First-principles data

Compound	Case	Theory	Remark	Result
hexagonal germania	(N_O–N_O) defect complex, C1 geometry, q = +1	RPBE at r2SCAN's lattice	-	N–N bond length at the defect 1.366 Å
AlN (aluminum nitride)	(Nᵢ–Nᵢ) defect complex, C1 geometry, q = -1	PBEsol at r2SCAN's lattice	the defect has a further local mode, which wasn't calculated	minimum N-N bond distance at the defect site 1.334 Å